Computed values

1. CHOH adsorbed on Mo(110) precovered with 8.9 Cl per nm², 1.12 nm² cell: rev-vdW-DF2 (remark: this method missed its lab check on clean surfaces) formation energy (against CH4(g), H2O(g) and H2(g)) 2.21 eV
2. InGaZnO4 quenched into the amorphous state at 3 K ps⁻¹, In atom (bonded to 5 O; 3.94 Å from the defect) at interstitial H (charge -1; as H on metal; nearest metals Zn at 1.5 Å, Ga at 2.5 Å, Ga at 2.7 Å, In at 2.9 Å and Ga at 3.0 Å): LAK on r2SCAN geometries (remark: such values missed their lab check, which had only other elements; a learned potential made the glass; usually not the lowest form at this charge; includes a lasting rearrangement of the glass) quadrupole coupling C_Q of ¹¹⁵In 262 MHz
3. the gas-phase reaction Zn(NEtMe)2 → Zn(NHMe)(NEtMe) + C2H4: transition-state theory on r2SCAN-D4//PBE0-D3(BJ) (remark: not checked against measurements) log10 of the high-pressure rate constant in s⁻¹ (200 °C) -14.6, log10 of the high-pressure rate constant in s⁻¹ (300 °C) -9.7, log10 of the high-pressure rate constant in s⁻¹ (400 °C) -6.2
4. nitrogen-on-oxygen substitutional defect in amorphous indium-gallium-zinc oxide (In:Ga:Zn molar ratio of 1:3:2), mean across sites: DD-PBE0 (remark: a learned potential made the glass; not checked against measurements, and a related check on crystals missed; a single hole may be bound too weakly) transition level below conduction band (+1/0) 1.68 eV, transition level below conduction band (0/-1) 1.61 eV, transition level above valence band (+1/0) 2.28 eV, transition level above valence band (0/-1) 2.34 eV
5. amorphous HfO2 with 6.7×10¹⁴ OH/cm², trimethylaluminium adsorbed, 1.19 nm² periodic slab model: transition-state theory on ωB97M-V//r2SCAN+rVV10 (remark: not checked against measurements; one patch of a glass that a learned potential made) Arrhenius activation energy of molecular desorption (250 °C) 1.64 eV, log10 of the rate constant of molecular desorption in s⁻¹ (150 °C) -0.3, log10 of the rate constant of molecular desorption in s⁻¹ (250 °C) 3.4, log10 of the rate constant of molecular desorption in s⁻¹ (350 °C) 5.9, log10 of the rate constant of molecular desorption in s⁻¹ (450 °C) 7.7
6. RhCl(PF3)2 adsorbed on Rh(111) already carrying 2.5 Cl adatoms per square nanometre, periodic surface cell of 1.57 square nanometres: rev-vdW-DF2 (remark: it may split as it lands) shortest bond from adsorbate Rh to surface Rh 2.58 Å, shortest bond from adsorbate Cl to surface Rh 2.35 Å, Rh-Cl bond length within the adsorbate 2.50 Å, longest Rh-P bond length within the adsorbate 2.19 Å, longest F-P bond length within the adsorbate 1.59 Å
7. Si(100)-(2×1):F with one F on each dimer atom, etch step (*Ge)2SiF2 + F2(g) → (*Ge)SiF3 + *GeF (F2 breaking the Si-Ge back bond; once the site has reacted with 1 F2; Ge in place of two of the site's Si neighbours), in-plane supercell area: 1.18 nm2: HSE06-D3(BJ)//r2SCAN+rVV10 (remark: not checked against measurements) adsorption energy before reaction (negative if bound) -0.03 eV, reaction energy (from the separated reactants to the product) -6.91 eV
8. amorphous Al2O3 with 7.2×10¹⁴ OH/cm², reaction PhPO3H2 → C6H6O3P* + H* (by O-H scission; PhPO3H2 = phenylphosphonic acid), 1.11 nm² periodic slab model: rev-vdW-DF2//r2SCAN+rVV10 (remark: not checked against measurements; one patch of a glass that a learned potential made; other bonds change too; the slab has a lower form) reaction energy (from the separated reactants to the adsorbed products, with the surface annealed) -2.24 eV